Within TASK, interstitial H near the interface of HfO2/SiO2 on Si(001) (0.2 Å into the amorphous SiO2 from interface 1, the upper (001) face of Si against SiO2, bonded to 2 Si at charge +1, bonded to 1 Si at charge -1) (remark: one site in one model; shallow levels aren't counted; its depth differs with its charge) is found to have a stable charge state at the Si VBM of 1 e and a defect charge state with the Fermi level at the Si conduction band edge of -1 e.

Within HISS, a regular Si-Si bond site with chlorine added near the interface between SiO$_{2}$ and a (001)-oriented Si substrate (model 2) (1.9 angstroms inside the silicon from interface 1) (remark: one site in one model; shallow levels aren't counted; the passivant doesn't stay bonded at the defect; the defect moves or rebonds away from this site; includes a wider rearrangement of the stack) is found to have a stable charge state at the Si VBM of 1 e and a defect charge state with the Fermi level at the Si conduction band edge of -1 e.